Crystal  Symmetry  Case  Functional  Remark  Specific surface energy [J m-2]
RbScO2  I-42d, No. 122  (110) facet  r2SCAN meta-GGA  -  1.05
In5Te6  C2/m, No. 12  (010) facet  r²SCAN+rVV10  -  0.42
Zr5Mo2Ge2C6  P63/mmc, No. 194  (0001) facet  DFT-LDA  -  1.51
Zr4N5H  I4, No. 79  (001) facet  r2SCAN meta-GGA  -  1.45
ZnBe2S3  Cmc21, No. 36  (110) facet  r²SCAN+rVV10  -  0.73
Ba4Sm2Cu5NbO14  P4/mbm  (100) surface  r2SCAN meta-GGA  -  1.15
tau7-Fe2Al3Si3  -  (010) facet, spin polarisation off  r2SCAN meta-GGA  -  1.51
Ba2La2O5  P-3m1, No. 164  (0001) facet  r²SCAN+rVV10  -  0.13
GeSi  P-3m1  (01-11) surface  r2SCAN meta-GGA  -  1.25
UCo2B2  I4/mmm, No. 139  (116) facet, spin polarisation off  DFT (PBEsol)  -  2.59
Ca2Pd6Si  R-3m, No. 166  (20-25) facet  DFT-LDA  -  1.72
Be2GeSiN4  I-42m, No. 121  (110) facet  r2SCAN meta-GGA  may be polar  3.11
YMgCu4  F-43m  (111) surface  r2SCAN meta-GGA  -  1.46
Ac2PS  R-3m, No. 166  (10-17) facet  r2SCAN meta-GGA  -  0.85
Ag2SnTe2Se  Cmc21  (100) surface  r²SCAN+rVV10  -  0.25
MoNiP  P-62m, No. 189  (11-21) facet, spin polarisation off  r2SCAN meta-GGA  -  1.86
BaMgSb  P4/nmm  (001) surface  r2SCAN meta-GGA  -  0.40
In3AlO6  R-3, No. 148  (21-31) facet  r2SCAN meta-GGA  may be polar  1.32
Zn7Ge(SH)12Cl4  C2, No. 5  (11-1) facet  r2SCAN meta-GGA  -  0.27
Na2Tl5Ag3Mg2Hg2S14  C222, No. 21  (100) facet  r2SCAN meta-GGA  -  0.33
WB3  P-6m2, No. 187  (10-10) facet  r2SCAN meta-GGA  -  3.25
half-Heusler ScRhTe  -  (210) facet  r2SCAN meta-GGA  -  1.21
Ac3BiS3  R3c, No. 161  (02-21) facet, differently terminated  r²SCAN+rVV10  may be polar  0.96
Cs6NaPb5Br18  P-1, No. 2  (01-1) facet  r²SCAN+rVV10  perhaps lowered by a distortion  0.26